Simulation summary

1. beta-gallia, tungsten at the gallium position (WGa), charge +1, spin 1, on the Ga site with 6 O at a mean 2.00 Å, about C1 symmetry, nucleus: W with 6 O at 1.95 to 2.11 Å, part of the defect and with the most spin: r2SCAN on HSE06 geometries local spin population from Voronoi analysis 1.493 electrons
2. rutile stannic oxide in P42/mnm, no. 136, zinc at the tin position (ZnSn), charge 0, spin 1, about C2v symmetry, nucleus: Sn with 6 O at 2.03 to 2.08 Å, 3.59 Å from the atom with the most spin, mean of 4 alike: hybrid DFT (HSE06) (remark: a lower, rearranged state exists) local spin population from Voronoi analysis -0.001 electrons
3. monoclinic hafnium dioxide, carbon–magnesium defect pair (CO–MgHf), charge 0, spin 1, on the O site with 3 Hf at a mean 2.08 Å, about C1 symmetry, nucleus: Hf with 6 O at 2.03 to 2.28 Å and 1 C at 2.47 Å, 2.47 Å from the atom with the most spin: DD-PBE0 on HSE06 geometries (remark: the ground state is unsure) local spin population from Voronoi analysis 0.086 electrons
4. zinc-blende SiGe in F-43m, no. 216, niobium at the silicon position (NbSi), an ordered alloy, charge -1, spin 1, about Td symmetry, nucleus: Si with 4 Ge at 2.40 Å, 6.79 Å from the atom with the most spin, mean of 12 alike, the higher in isotropic coupling's size of 2 such: r2SCAN on HSE06 geometries local spin population from Voronoi analysis 0.001 electrons
5. HfSiO4 (hafnium orthosilicate) in I41/amd, no. 141, nickel at the hafnium position (NiHf), charge -2, spin 1, about C2v symmetry, nucleus: Si with 4 O at 1.61 to 1.63 Å, 2.71 Å from the atom with the most spin: r2SCAN on HSE06 geometries local spin population from Voronoi analysis 0.001 electrons
6. A-lanthanum(III) oxide, tin at the lanthanum position (SnLa), charge 0, spin 1/2, about C3v symmetry, nucleus: La with 7 O at 2.38 to 2.76 Å, 5.33 Å from the atom with the most spin, mean of 3 alike: hybrid DFT (HSE06) (remark: this charge is never the stable one) local spin population from Voronoi analysis 0.000 electrons
7. 4H-silicon carbide, silicon–titanium defect pair (SiC–TiSi), 4H polytype, charge -1, spin 1/2, on the quasi-cubic site of C and the quasi-cubic site of Si, about Cs symmetry, nucleus: Si with 4 C at 1.84 to 1.89 Å, 3.16 Å from the atom with the most spin, mean of 2 alike: r2SCAN on HSE06 geometries (remark: a mean over unlike nuclei or directions) local spin population from Voronoi analysis 0.006 electrons
8. alpha-quartz SiO2 in P3221, Ir on Si's site, charge -2, spin 1/2, about C1 symmetry, nucleus: Si with 4 O at 1.58 to 1.64 Å, 3.04 Å from the atom with the most spin: hybrid DFT (HSE06) local spin population from Voronoi analysis 0.001 electrons, Nd↑ − Nd↓ in the atom's PAW sphere 0.002 electrons